Computed values

With PBEsol on HSE06 geometries, we obtain for Li on Zn's site next to N on O's site in wurtzite ZnO [P63mc] (charge -1, spin 1/2, about C3v symmetry, nucleus: Li with 3 O at 1.92 Å and 1 N at 2.32 Å, part of the defect, 2.32 Å from the atom with the most spin) a ⁷Li isotropic hyperfine coupling constant of 4.49 MHz, an axial component b of the ⁷Li hyperfine tensor (A∥ = A_iso + 2b) of 3.06 MHz, a CQ(⁷Li) of -0.25 MHz and a Voronoi atomic spin population ρ of 0.036 electrons.
Calculations on the Ga_Al–v_Al pair in w-AlN (charge -2, spin 1/2, about Cs symmetry, nucleus: Ga with 4 N at 1.91 to 1.95 Å, part of the defect, 1.92 Å from the atom with the most spin) with DD-PBE0 on HSE06 geometries yield a nuclear quadrupole coupling constant (NQCC) of gallium-69 of -15.8 MHz and a Voronoi atomic spin population ρ of -0.003 electrons.
Calculations on the v_Mo–H_i pair in 2H-MoS2 (2H polytype, lattice fixed to experiment, defect charge -3, point group Cs) with r²SCAN (remark: the structure may be metastable in r2SCAN) yield a H–S bond length at the defect of 1.354 angstrom and a total spin magnetic moment of 0 μB.
With PBE0-D3(BJ)//ωB97X-D3(BJ), we obtain for the gas-phase dissociative electron attachment e⁻ + V(O)Et3 → VEt3⁻ (rearranged) + O (remark: not checked against measurements) a thermochemical onset at 0 K of 5.45 eV.
Calculations on the reaction F* + SiF3* → SiF4 (ligand's removal by a reducing agent's fragment; following SiF4 → SiF3* + F*; the grafted Si is bonded to one Al of the surface) on adsorbate-free Al(111) (1.10 nm² slab cell) with rev-vdW-DF2//r2SCAN+rVV10 (remark: not checked against measurements; the reference surface isn't in its lowest form) yield an activation energy of 0.25 eV.
With HSE06 ΔSCF on r2SCAN+rVV10 geometries, we obtain for a surface Si atom (bonded to 3 Si, and to Zr of the adsorbate; 0.1 Å below the adsorbate-free surface's top heavy atom; one of 2 alike) beside intact adsorbed Zr(NEtMe)4 on adsorbate-free Si(100) with buckled Si-Si dimers in a p(2×2) arrangement (θ = 0.42 nm⁻²) (remark: its lab check passed, but had no case like this; partly dissociated, with a bond stretched by over 18%) an EB(Si 2p3/2) (adsorbate-free surface E_vac = 0, calibrated to one experimental line) of 103.50 eV and a Si 2p3/2 CLS relative to the substrate component of -0.79 eV.
Calculations on Si-O bond breaking by H2O in the water-solvated Si(OH)3-OSi(OSiH3)3 cluster model of SiO2 (in neat water with 3 additional explicit waters, associative route) with PBE0-D3(BJ)/SMD//B3LYP-D4 (remark: this method missed its lab check) yield a ΔG(separated reactants → reactant complex) at 25 °C of 8.1 kJ mol⁻¹, a relative free energy ΔG of the adduct IM1 at 25 °C (separated reactants taken as zero) of 51.6 kJ mol⁻¹, a relative free energy at 25 °C of the adduct formed as the second intermediate, with the sum of the isolated reactants set to zero of 76.4 kJ mol⁻¹, a ΔG‡ for H transfer via TS3 measured from the separated reactants at 25 °C of 76.1 kJ mol⁻¹, a relative free energy ΔG of the adduct INT3 at 25 °C with the separated reactants as reference of 78.3 kJ mol⁻¹ and a ΔG of the product complex vs. separated reactants (25 °C) of 26.7 kJ mol⁻¹.
Calculations on a short-circuited TiN(111)/Al0.67Sc0.33N(0001)/TiN(111) capacitor with a wurtzite film and Ti-terminated electrodes (8 cation planes thick, ordered alloy with zigzag chains of the rarer cation, rock-salt TiN strained to fit the film, abrupt single-domain model, polarized from bottom to top, with one N moved from the film's outermost layer into the electrode at the top interface, one per 55 Å², neutral cell) with r2SCAN+rVV10 (remark: not checked against measurements; the electrode is strained by up to 5.6%) yield a ΔE for N transfer (film → electrode) of 8.46 eV, a number of electrons donated by the defect to the bottom electrode's own atoms (Bader analysis) of -0.39, a defect-induced change in total Bader electron population of the top electrode's host atoms of -0.73, a Bader charge of the displaced N of -0.99 e and a d_pen of the moved N past the electrode's first metal plane of 3.17 angstrom.
Calculations on a bilayer of H-MoSeTe (Se-Mo-Te from the bottom) in AbA AbA stacking (sites lettered from the bottom, anions in capitals) with HSE06-D3(BJ) on r2SCAN+rVV10 geometries (remark: not checked against measurements) yield a potential step (top vacuum minus bottom vacuum) of 1544.8 mV.
With RPBE//r2SCAN+rVV10, we obtain for the reaction O-WF5* + H2Se → O-WF4(SeH)* + HF (co-reactant's ligand exchange; following O-H* + WF6 → O-WF5* + HF; the grafted W is bonded to one O of the surface) on α-cristobalite SiO2(101) with 4.9 single silanols per nm² (1.63 nm² cell) (remark: r2SCAN+rVV10 missed its lab check on barriers; a higher saddle may lie on the way) an activation energy from the adsorbed state of 1.27 eV, a saddle-point energy relative to the reactant asymptote of 1.31 eV, an Ea,rev (from adsorbed products) of 0.63 eV and an overall energy barrier including desorption (largest rise from any state to a subsequent one) of 1.31 eV.
With r²SCAN, we obtain for V-substituted SiGe (F-43m, 3.12% V occupancy on the Ge site, 7.3×10²⁰ cm⁻³) (chemically ordered alloy, periodic neutral impurities, r2SCAN lattice of the undoped host) (remark: the same calculation in HSE06 missed its lab check) a change in conductivity effective mass on including SOC (pristine host, rigid-band model, same hole density) of 8 %.
Calculations on an adatom of Al on free-standing monolayer GeS (puckered) with rev-vdW-DF2 yield a thermodynamically stable charge state with the Fermi level at mid-gap of 1 e.
Calculations on a Si atom (in C4H13N2Si; bonded to H and 2 N, and to O of the surface) of reacted SiH(NMe2)3 (split into C4H13N2Si (on Hf and O) and C2H6N (on Hf)) on bare m-HfO2(001) surface (θ = 0.95 nm⁻²) with PBEsol ΔSCF on r2SCAN+rVV10 geometries (remark: its lab check passed, but had no case like this; the surface is metastable, as it has a lower form; other products may be lower) yield an EB(Si 2p3/2) (adsorbate-free surface E_vac = 0, calibrated to one experimental line) of 106.65 eV.
Calculations on an O atom (bonded to 1 In and 2 Ga; 3.00 Å from the defect) at an O vacancy with one H 2.6 Å away (charge -1; as H on metal; the missing O was bonded to 3 In; the metals nearest to the vacant site are In at 1.6 Å, In at 2.2 Å, In at 2.5 Å, In at 2.8 Å and Ga at 3.0 Å) in amorphous In-Ga oxide (In:Ga = 3:1) with r²SCAN (remark: not checked against measurements; a learned potential made the glass; it may ionize in a larger cell; metals trap two of the electrons, and in HSE06 such forms are almost never as stable as charge +1; without the cell's charged background, about 0.2 eV higher per unit of positive charge; with the core hole its sign may differ) yield an initial-state O 1s core-level shift (CLS) from the mean O binding energy in the defect-free film of -0.06 eV and an initial-state chemical shift of the O 1s XPS binding energy from the same atom's defect-free value of 0.09 eV.
Calculations on the Li_Be–H_i pair in wurtzite BeO (charge 0, Cs symmetry, local vibrational mode: the only one, mainly a stretch of O-H) with PBEsol at r2SCAN's lattice (remark: rough, as the stretch pulls hard on its neighbours) yield a harmonic vibrational wavenumber of 3318 cm^-1.
With RPBE//rev-vdW-DF2, we obtain for the step CH3OH* → CH2OH* + H* on COD-precovered Ru(0001) (1.3 COD/nm²) (1.59 nm² cell, cod: 1,5-cyclooctadiene) (remark: not checked against measurements) a reaction energy for separately adsorbed reactants and products of 0.07 eV.
Calculations on the reaction Ge-S + NH3 → Ge-NH2 + H-S of one molecule with one Ge-S bond in vitreous GeS2 (single site chosen for a low-energy product: bond length 2.42 Å, Ge under attack with 2 S neighbors, departing S with 2 Ge neighbors and a bond angle of 89°) with PBE0-D3(BJ) on r2SCAN+rVV10 geometries (remark: barely checked against measurements; a learned potential made the glass; probably about 0.2 eV too low, to judge by coupled cluster on molecules; the highest of 2 saddles; includes a lasting rearrangement of the glass) yield a TS energy (relative to the isolated molecule and bare glass) of 0.29 eV.
With r²SCAN, we obtain for Ni substituting for Ti at the coherent interface of C54 TiSi2(001) with O-terminated α-quartz SiO2(0001) (most stable site, one solute atom per 0.59 nm², matched at 1:1 surface cells, rotated by 0.1°, SiO2 strained by -2.9% and -3.4%, with a the shortest axis and c the longest) (remark: an idealized interface, with no sites tried inside the SiO2) a r_min(Ni–Si) measured from the solute of 2.24 angstrom, a r_min(Ni–Ti) measured from the solute of 2.88 angstrom, a r_min(Ni–O) measured from the solute of 2.88 angstrom, a Bader charge of the Ni solute of -0.45 e and a Ni solute Voronoi volume of 13.5 Å^3.
Calculations on the reaction Si-C + CH3OH → Si-OCH3 + H-C of one molecule with one Si-C bond in amorphous Si28B24N54C8H10 cell representing SiBCN with 8 at.% H (cleavage product of one typical scissile bond (1.81 Å), from attack at Si bearing 2 N and 2 C, leaving-group C attached to 2 B and 2 Si at 81°, 104° and 132° to the original bond) with r2SCAN+rVV10 (remark: the glass is a bond-switching model; other bonds change too; the attacked bond doesn't fully break) yield a leaving-group distance d(Si–C_lg) at the attacked Si of 2.01 angstrom, a distance between the attacked Si and the O of the molecule of 1.81 angstrom, an O–H distance (O from the molecule, H the transferred atom) of 1.99 angstrom and a C(leaving)–H(transferred) distance of 1.10 angstrom.
Calculations on the reaction HfCp2N* → HfCp2* + N* on Hf/N-terminated HfN(100) with harmonic transition-state theory on rev-vdW-DF2 (remark: this method missed its lab check on barriers; the barrier may be far too high, as the path may not begin at the reactant's lowest pose) yield a log10 of the site-normalized backward rate constant in s⁻¹ at unit coverages, 300 °C of 9.0.
With HSE06-D3(BJ)//r2SCAN+rVV10, we obtain for the reaction Ga* + 3 F* + HBr(g) → Ga vacancy + GaF2Br(g) + HF(g) at a top Ga atom (originally bonded to 5 F) on GaF3(01-12) at its fivefold site (2.01 nm² cell) (remark: r2SCAN+rVV10 missed its lab check on which materials etch) an overall reaction energy per removed atom of 3.60 eV.
With rev-vdW-DF2, we obtain for Ru(CH2C(CH)CH2)(CO)3 adsorbed on RuAl(110) terminated by both Al and Ru atoms (remark: a ligand is bound by another atom than usual) a shortest adsorbate-to-substrate Ru–Al bond distance of 2.56 angstrom, a nearest-neighbour distance from adsorbate Ru to surface Ru of 2.74 angstrom, a shortest adsorbate-to-substrate C–Ru bond distance of 1.97 angstrom, a shortest adsorbate-to-substrate C–Al bond distance of 2.22 angstrom, a shortest adsorbate-to-substrate O–Ru bond distance of 2.30 angstrom and a max. Ru-C bond length (adsorbate) of 2.53 angstrom.
With r2SCAN+rVV10, we obtain for the reaction NMe2* → MeN=CH2* + H* (ligand's decomposition on a metal; following HNMe2 → NMe2* + H) on adsorbate-free Co(0001) (0.84 nm² slab cell) a Bader charge on the reacting C atom in the transition state of 0.32 e, a Bader charge on the reacting N atom in the transition state of -1.16 e and a Bader charge on the reacting H atom in the transition state of -0.12 e.
With HSE, we obtain for interstitial O near the interface of SiO2 on Si0.75Ge0.25(110) strained to Si (0.3 Å into the Si0.75Ge0.25 from interface 1, bonded to 2 Si at charge 0, bonded to 2 Si at charge -2, Fermi level at the VBM of Si0.75Ge0.25, against O2 molecules) (remark: one site in one model; not checked against measurements) a formation energy for a defect charge of 0 of -3.85 eV and a formation energy for a defect charge of -2 of 1.02 eV.
With PBEsol + harmonic transition-state theory on rescaled r2SCAN geometries and vibrations, we obtain for Br migration by the interstitial mechanism in WC [P-6m2] (at rest Br takes a site of C and pushes that atom out, in the slowest direction, along [001]) (remark: not checked against measurements; the small cell strains the interstitial, raising its energy; the small cell strains the saddle, raising its energy; one saddle of the network is mostly a move of host atoms, with an assumed prefactor; a lower path may have been missed; most of the impurity would be trapped at vacancies, so a measured diffusivity would be lower) a log10 of the diffusion coefficient in m²/s at 100 °C of -92.8, a log10 of the diffusion coefficient in m²/s at 400 °C of -54.6, a log10 of the diffusion coefficient in m²/s at 800 °C of -36.9, an activation energy for diffusion from the Arrhenius slope at 400 °C of 6.34 eV and a base-10 logarithm of the Arrhenius prefactor for diffusion in m²/s at 400 °C of -7.2.
Calculations on Hf on La's site next to Sr on La's site in hexagonal La2O3 [P-3m1] (charge -2, on the O site with 4 La at 2.37 to 2.45 Å, atom: Hf with 6 O at 2.08 to 2.18 Å, part of the defect) with r²SCAN yield a ground-state Bader charge of Hf of 2.58 e.
Calculations on a Ga atom (bonded to 5 O at 1.83 to 2.10 Å) in gallium zinc oxide (amorphous, 5 Ga per 1 Zn) (defect-free quenched configuration #8) with HSE06 on r2SCAN geometries (remark: such values missed their lab check; a learned potential made the glass; the sign means little, as η is near 1) yield a ⁷¹Ga quadrupole coupling C_Q (eQV_zz/h) of 24.7 MHz.
Calculations on an O atom (bonded to 1 Ga and 2 Zn; 3.43 Å from the defect) at interstitial H (charge -1; as H on metal; nearest metals Zn at 1.7 Å, Ga at 1.7 Å, Ga at 2.7 Å, Zn at 2.8 Å and Zn at 3.1 Å) in amorphous Ga-Zn oxide (Ga:Zn = 1:2) with r²SCAN (remark: such values missed their lab check; a learned potential made the glass; usually not the lowest form at this charge; the sign means little, as η is near 1) yield a ¹⁷O C_Q of 2.98 MHz and an asymmetry parameter of the nuclear quadrupole interaction of 0.92.
Calculations on aqueous Hf-O scission with H3PO4 as the etching species (HfF3-OHf(OH)3 cluster for HfO2) (microsolvated by 3 extra waters, 1 mol/L etchant, metal binds the entering ligand first) with ωB97M-V/SMD//B3LYP-D4 (remark: this method missed its lab check; the metal has fewer neighbors than in many solids, so may react far more easily than its film; the metal may hold too few waters; ωB97M-V's barriers on metals are below measured ones; forms with a further bridge, which can be much lower, were left out) yield a gas-phase ΔEel part of the activation Gibbs energy at 25 °C of 65.7 kJ mol⁻¹, a continuum solvation contribution to ΔG‡ at 25 °C of -5.9 kJ mol⁻¹, a zero-point energy contribution to the Gibbs free energy of activation at 25 °C of -6.5 kJ mol⁻¹, a thermal enthalpy contribution to the Gibbs free energy of activation at 25 °C of -0.7 kJ mol⁻¹ and a ΔG‡ − ΔH‡ at 25 °C (entropic term, −TΔS‡) of 0.5 kJ mol⁻¹.
With rev-vdW-DF2//r2SCAN+rVV10, we obtain for the removal of one surface atom as Ge(g) on Ge(110), with one H on each top Ge atom, after adsorbing 17.7 O per nm² (1.36 nm² cell) (remark: not checked against measurements; a rebuilt layer, which a real surface needn't reach; an upper bound) a lowest removal energy found among the sites, with any ligands supplied by the surface of 7.49 eV.
With r2SCAN ΔSCF on r2SCAN+rVV10 geometries, we obtain for a Cl atom (bonded to 2 Ga of the surface) of reacted Cl2 (split into Cl (on O) and Cl (on Ga)) on bare (010)-oriented β-Ga2O3 surface (θ = 0.73 nm⁻²) (remark: its lab check passed, but had no case like this; the surface is metastable, as it has a lower form; other products may be lower) an EB(Cl 2p3/2) (adsorbate-free surface E_vac = 0, calibrated to one experimental line) of 205.52 eV.
With rev-vdW-DF2, we obtain for SiH3SiH2* on NbSi2(10-12) (Si-terminated) with 5.2 I per nm² pre-adsorbed (simulation cell of 1.53 nm² in the surface plane) (remark: the layer rearranges into a higher form than its reference, and a lower one may exist) a net atoms-in-molecules (AIM) charge of the adsorbate of -0.12 e, an adsorbate-induced work function change of 0.10 eV and a top harmonic vibrational frequency of the adsorbed species of 2167 cm^-1.